MACE-MPA-0 (machine-learned potential) predicts that copper(I) gallium oxide [R3m, rhombohedral] has a lowest ω_opt(Γ) (< 0 if imaginary) of 84.41 cm⁻¹.
PBEsol predicts that ordered Hf0.5Zr0.5NF [P-4m2, tetragonal] (under uniaxial strain of +3% in the [110] direction, other dimensions fixed) has a lowest ω_opt(Γ) (< 0 if imaginary) of 82.97 cm⁻¹ and an average high-frequency dielectric constant of 6.497.
r²SCAN predicts that alpha-NiS [P63/mmc] has a lowest ω_opt(Γ) (< 0 if imaginary) of 99.94 cm⁻¹.
MACE-MPA-0 (machine-learned potential) gives Zr3SnPb2O9 [P4/mmm, tetragonal] a lowest ω_opt(Γ) (< 0 if imaginary) of -165.4 cm⁻¹.
PBE gives α-quartz silicon(IV) oxide (-0.5% biaxial strain parallel to (0001)) a lowest ω_opt(Γ) (< 0 if imaginary) of 117.5 cm⁻¹.
PBEsol predicts that SnSiC2 [P-4m2] (-3% biaxial strain in the (110) plane) has a lowest ω_opt(Γ) (< 0 if imaginary) of 233.5 cm⁻¹.
MACE-MPA-0 (machine-learned potential) predicts that ordered Ta0.25Nb0.75C [Imm2, orthorhombic] has a lowest ω_opt(Γ) (< 0 if imaginary) of 114.3 cm⁻¹.
LDA predicts that CaCdSi2O6 [C2/c] (on the lattice of CaZnSi2O6) has a lowest ω_opt(Γ) (< 0 if imaginary) of 49.74 cm⁻¹, an average high-frequency dielectric constant of 3.346 and a n_∞ (orientational average) of 1.829.
LDA predicts that Al2GaP3 [P3m1, trigonal] has a lowest ω_opt(Γ) (< 0 if imaginary) of 80.98 cm⁻¹.
MACE-MPA-0 (machine-learned potential) gives Sn2Cu3Ni3 [R3m, rhombohedral] a lowest ω_opt(Γ) (< 0 if imaginary) of 46.79 cm⁻¹.
EAM (force field) gives PdPtFe2 [Pmmm, orthorhombic] a lowest ω_opt(Γ) (< 0 if imaginary) of 81.79 cm⁻¹.
SevenNet-0 (machine-learned potential) predicts that CaZnO2 [P-4m2] has a lowest ω_opt(Γ) (< 0 if imaginary) of 185.6 cm⁻¹.
SevenNet-l3i5 (machine-learned potential) predicts that ordered Sn0.25Si0.75 [Fmm2, orthorhombic] (-1.5% biaxial strain parallel to (010)) has a lowest ω_opt(Γ) (< 0 if imaginary) of 132.0 cm⁻¹.
LDA predicts that CuAu-ordered AISe (+3% biaxial strain parallel to (110)) has a lowest ω_opt(Γ) (< 0 if imaginary) of 36.28 cm⁻¹.
PBEsol gives In3Lu [Pm-3m, cubic] (in the LaIn3 lattice) a lowest ω_opt(Γ) (< 0 if imaginary) of 68.35 cm⁻¹.
PBE+D3(BJ) predicts that copper tungsten sulfide [P-42m, tetragonal] (+3% biaxial (001) strain at constant perpendicular cell length) has a lowest ω_opt(Γ) (< 0 if imaginary) of 91.97 cm⁻¹ and an average high-frequency dielectric constant of 6.057.